{"formula": "amorphous InGaZnO4 of low density (5.53 g/cm³)", "case": "Ga atom (bonded to 4 O; to 5 O without the defect; 2.09 Å from the defect) at an O vacancy (charge +2; the missing O was bonded to 3 In and 1 Ga; nearest metals Ga at 2.1 Å, In at 2.4 Å, In at 2.4 Å, In at 2.6 Å and In at 3.1 Å)", "xc": "r2SCAN", "remark": "not checked against measurements; a learned potential made the glass; without the cell's charged background, about 0.2 eV higher per unit of positive charge; with the core hole its sign may differ", "initial-state Ga 1s core-level shift (CLS) from the mean Ga binding energy in the defect-free film [eV]": 0.18, "initial-state gallium 1s core-electron binding energy minus that of the same atom without the defect [eV]": 0.54}